Cd5OS4 in I-4m2 | DFT-r2SCAN | dimensionless Fröhlich coupling strength for electrons 0.525 | electron polaron binding energy 21 meV | effective mass of the electron polaron 0.16 m0 | mean polar LO phonon energy 39 meV
Cu2HgSiTe2Se2 in C2, holes | r2SCAN+SOC (remark: The undoped crystal's own electrons and holes change the coefficient by 10 μV/K or more up to 10¹⁹ per cm³ at 600 K and up to 10²⁰ at 900 K, and the second set's often at heavier doping and lower temperature too. Those values, of which some even have their sign reversed, hang on the gap, and on giving electrons and holes the same relaxation time. r2SCAN usually makes a gap too narrow. HSE06 gives these bands a gap of 0.76 eV) | Seebeck coefficient S at T = 300 K and doping concentration 1e+18 cm⁻³ 360 μV K⁻¹ | Seebeck coefficient S at T = 300 K and doping concentration 1e+19 cm⁻³ 193 μV K⁻¹ | Seebeck coefficient S at T = 300 K and doping concentration 1e+20 cm⁻³ 91 μV K⁻¹ | Seebeck coefficient S at T = 300 K and doping concentration 1e+21 cm⁻³ 51 μV K⁻¹
Sn6SiO8 in P6_3mc | DFT-r2SCAN (remark: signs depend on the cell's orientation) | nonlinear optical coefficient d33 -7.60 pm/V | nonlinear optical coefficient d31 2.95 pm/V
KDy(CO3)2 in C2/c | DFT-HSE06 | electronic contribution to the dielectric constant 2.60 | refr. index 1.61 | refractive index anisotropy (Δn) 0.119 | sub-bandgap reflectance 0.055 | high-frequency polarizability α∞ 10.8 Å³ per formula unit